hydroxylated α-Al2O3(1-102), with 4.1 terminal OH and 4.1 bridging OH per nm², surface O atom (bonded to Al, and to Si of the adsorbate; accepting an H bond from O; level with the adsorbate-free surface's top heavy atom) beside the adsorbed product of the step O-H* + SiMe3(NMe2) → O-SiMe3* + HNMe2, coverage 0.82 per nm²
functional: r²SCAN+rVV10
remark: the product may have lower forms
bond length O-Al: 1.78 Å
bond length O-Si (to the adsorbate): 1.63 Å
hydrogen-bond length from H to its acceptor (accepted from O): 1.70 Å